DFT results

1. (10-13)-oriented Sc2Hf3N4 surface (P-3m1): the study of adsorption in HSE06+D4 (starting from r2SCAN's structures) E_ads(H) from HSE06+D4 -1.71 eV
2. Y3Au4Ga7 (Immm), (123) surface: the study of adsorption in HSE06+D4 (starting from r2SCAN's structures) E_ads(H) from HSE06+D4 -0.41 eV, energy of adsorption of CO from the D4-corrected HSE06 hybrid functional -0.91 eV, E_ads(H) − E_ads(CO) (HSE06+D4) 0.50 eV
3. (112)-oriented Rh2NbGa surface (I4/mmm): the study of adsorption in HSE06+D4 (starting from r2SCAN's structures) E_ads(H) from HSE06+D4 -0.77 eV, E_ads(S) from HSE06+D4 -2.32 eV, E_ads(H) − E_ads(S) (HSE06+D4) 1.55 eV
4. (100)-oriented BiPdS surface (P2_13): the study of adsorption in HSE06+D4 (starting from r2SCAN's structures) E_ads(H) from HSE06+D4 -0.05 eV, E_ads(S) from HSE06+D4 0.01 eV, E_ads(H) − E_ads(S) (HSE06+D4) -0.06 eV
5. (11-21)-oriented HfRhSn surface (P-62m): the study of adsorption in HSE06+D4 (starting from r2SCAN's structures) E_ads(H) from HSE06+D4 -0.97 eV
6. AcGe2 (I41/amd), (105) surface: the study of adsorption in HSE06+D4 (starting from r2SCAN's structures) E_ads(H) from HSE06+D4 -0.12 eV, E_ads(S) from HSE06+D4 -1.85 eV, E_ads(H) − E_ads(S) (HSE06+D4) 1.72 eV
7. (010)-oriented Hf3BN2 surface (Immm): the study of adsorption in HSE06+D4 (starting from r2SCAN's structures) E_ads(H) from HSE06+D4 -0.61 eV, E_ads(N) from HSE06+D4 -1.21 eV, E_ads(H) − E_ads(N) (HSE06+D4) 0.60 eV
8. (100)-oriented Li2Tl2SnTe4 surface (Fmm2): the study of adsorption in HSE06+D4 (starting from r2SCAN+rVV10's structures) E_ads(H) from HSE06+D4 1.15 eV